Calculated properties

Crystal & Method & Formation enthalpy [eV/atom] \\
\hline
γ-BBe$_{2}$FO$_{3}$ & r²SCAN & -3.01 \\